{"formula": "MnS", "sg": "R-3m", "case": "neutral C interstitial, 28-atom cell", "xc": "PBE", "net spin moment of the cell [μB]": 2}
{"formula": "TiGeO₄", "sg": "Cmmm, no. 65", "case": "(010) surface, 9.8-Å-thick slab", "xc": "r²SCAN", "electron affinity [eV]": 6.60}
{"formula": "AlHf", "sg": "P4/mmm, no. 123", "case": "Nb atom occupying a Hf lattice site, 12.5% Nb doping", "xc": "PBE", "density of states within about 0.4 eV of the Fermi level [states/eV per atom]": 0.673}
{"formula": "La4AgHgCu2Sb8", "sg": "I-42m", "xc": "PET-MAD-S 1.6 (machine-learned potential)", "bulk modulus [GPa]": 61}
{"formula": "L12 FeNi3", "sg": "Pm-3m", "xc": "PBE", "density of states within about 0.4 eV of the Fermi level [states/eV per atom]": 0.838, "spin polarisation near the Fermi level [%]": -59.14, "largest spin moment on one atom [μB]": 2.874, "experiment": "ordered moment 3 μB (for Fe, ordered alloy, approximate value, neutron scattering)"}
{"formula": "ordered Si₀.₅Ge₂.₅N₄", "sg": "I4̄, no. 82", "xc": "r²SCAN+D3(BJ)", "remark": "doubtful: it includes the strain energy of another functional's geometry", "formation energy [eV per atom]": -0.34}
{"formula": "ordered Si₀.₅Ge₀.₅", "sg": "Pnma, no. 62", "case": "(001) surface, H-terminated 6.8 Å slab", "xc": "rev-vdW-DF2", "calculated band gap [eV]": 0.96, "experiment": "Si0.5Ge0.5 (alloy, amorphous): optical gap 1.43 eV (film, hydrogenated a-Si,Ge:H, about 50 at.% Ge, magnetron sputtered, Tauc plot)"}
{"formula": "ordered GeS₀.₅Se₀.₅", "sg": "Pmn2₁, no. 31", "xc": "rev-vdW-DF2", "bulk modulus [GPa]": 29}